First-principles data

1. ZnO, Li-for-Zn substitution next to a Cu-for-Zn substitution (Li$_\text{Zn}$–Cu$_\text{Zn}$), charge 0, spin 1, about Cs symmetry, nucleus: Cu with 4 O at 1.85 to 1.92 Å, part of the defect and with the most spin: r²SCAN on HSE06 geometries (remark: transition-metal guests' couplings missed their lab check; the orbital term is left out, and may be large) dipolar ⁶³Cu hyperfine coupling A$_{dip}$ (A∥ = A$_{iso}$ + 2A_dip) -36.6 MHz
2. Ge, substitutional Cu (Cu$_\text{Ge}$), at the measured lattice, charge 0, spin 1/2, about Cs symmetry, nucleus: Cu with 4 Ge at 2.30 to 2.38 Å, part of the defect and with the most spin: DD-PBE0 on HSE06 geometries (remark: transition-metal guests' couplings missed their lab check; probably depends on the cell's size; sensitive to the k-mesh; rough, as it's sensitive to the k-mesh; the orbital term is left out, and may be large) dipolar ⁶³Cu hyperfine coupling A$_{dip}$ (A∥ = A$_{iso}$ + 2A_dip) 31.0 MHz
3. alpha-Al$_2$O$_3$, Cu interstitial next to a N-for-O substitution (Cu$_\text{i}$–N$_\text{O}$), charge +2, spin 1, about C1 symmetry, nucleus: Cu with 5 O at 1.93 to 2.01 Å, 1 N at 1.94 Å and 2 Al at 2.26 to 2.28 Å, part of the defect and with the most spin: HSE (remark: transition-metal guests' couplings missed their lab check; the orbital term is left out, and may be large) dipolar ⁶³Cu hyperfine coupling A$_{dip}$ (A∥ = A$_{iso}$ + 2A_dip) -50.1 MHz
4. α-quartz SiO$_2$ in No. 154, Cu interstitial next to a Ga-for-Si substitution (Cu$_\text{i}$–Ga$_\text{Si}$), charge +1, spin 1/2, about C1 symmetry, nucleus: Cu with 4 O at 1.85 to 2.37 Å, part of the defect and with the most spin: r²SCAN on HSE06 geometries (remark: transition-metal guests' couplings missed their lab check; the orbital term is left out, and may be large) dipolar ⁶³Cu hyperfine coupling A$_{dip}$ (A∥ = A$_{iso}$ + 2A_dip) -239 MHz
5. 3C-SiC in F-43m, Cu on Si's site, 3C polytype, charge -2, spin 1/2, about C1 symmetry, nucleus: Cu with 4 C at 2.01 to 2.04 Å, part of the defect and with the most spin: DD-PBE0 on HSE06 geometries (remark: transition-metal guests' couplings missed their lab check; the orbital term is left out, and may be large) dipolar ⁶³Cu hyperfine coupling A$_{dip}$ (A∥ = A$_{iso}$ + 2A_dip) -95.6 MHz
6. baddeleyite-type HfO$_2$, Cu interstitial next to a Zr-for-Hf substitution (Cu$_\text{i}$–Zr$_\text{Hf}$), charge +2, spin 1/2, about C1 symmetry, nucleus: Cu with 4 O at 1.90 to 1.91 Å and 2 Hf at 2.55 Å, part of the defect and with the most spin: DD-PBE0 on HSE06 geometries (remark: transition-metal guests' couplings missed their lab check; the orbital term is left out, and may be large) dipolar ⁶³Cu hyperfine coupling A$_{dip}$ (A∥ = A$_{iso}$ + 2A_dip) -252 MHz